{"formula": "Ti3 W1", "sg": "Fm-3m", "case": "at a temperature of 300 K", "xc": "r2SCAN meta-GGA", "3rd-order/2nd-order force ratio in percent for thermal displacements with classical statistics": 16, "percent 4-phonon contribution to τ⁻¹ of heat-carrying phonons": 5, "percent of lattice heat conduction due to interband phonon tunneling": 4}
{"formula": "silver sulfide", "sg": "P21212", "xc": "r²SCAN+rVV10", "average on-site IFC (Ag) [N/m]": 74, "average on-site IFC (S) [N/m]": 103}
{"formula": "O6 Rh2 U1", "sg": "P42/mnm", "case": "free carriers (electrons)", "xc": "r²SCAN with spin–orbit coupling", "remark": "The undoped crystal's own electrons and holes change the coefficient by 10 μV/K or more up to 10¹⁸ per cm³ at 300 K, up to 10²⁰ at 600 K and up to 10²¹ at 900 K, and the second set's often at heavier doping and lower temperature too. Those values, of which some even have their sign reversed, hang on the gap, and on giving electrons and holes the same relaxation time. r2SCAN usually makes a gap too narrow. HSE06 gives these bands a gap of 1.95 eV; The electrons are so heavy that they may hop rather than move in bands, which the calculation assumes", "Seebeck coefficient α for a doping density of 1e+18/cm³ at 300 K [μV/K]": -758, "Seebeck coefficient α for a doping density of 1e+19/cm³ at 300 K [μV/K]": -601, "Seebeck coefficient α for a doping density of 1e+20/cm³ at 300 K [μV/K]": -403, "Seebeck coefficient α for a doping density of 1e+21/cm³ at 300 K [μV/K]": -202}
{"formula": "Sr3Fe2O4Cl2", "sg": "I4/mmm", "xc": "r²SCAN+U", "remark": "without LO-TO splitting", "highest-frequency Γ mode without LO–TO splitting [cm⁻¹]": 521}
{"formula": "tin sesquiselenide", "sg": "P-3m1", "xc": "r²SCAN+rVV10", "ΔE_f [eV atom⁻¹]": -0.43}
{"formula": "C1 N4 Si2", "sg": "Aea2", "xc": "r2SCAN meta-GGA", "static relative permittivity": 6.3}
{"formula": "Ba1 O4 Tb2", "sg": "Pnma", "xc": "r2SCAN meta-GGA", "root-mean-square displacement of oxygen atoms along a at 298 K [Å]": 0.085, "rms displacement of O along the b axis at 298 K [Å]": 0.076, "square root of the c-axis mean-square displacement (MSD) of O at 298 K [Å]": 0.084}
{"formula": "α-lithium oxide", "case": "inner-shell 1s electrons of Li atoms, reference: lithium, in space group 229", "xc": "r2SCAN meta-GGA", "core-level binding energy referenced to the VBM [eV]": 52.60, "XPS binding energy shift [eV]": -2.10, "initial-state shift [eV]": -4.45, "core-level shift due to final-state effects [eV]": 2.36}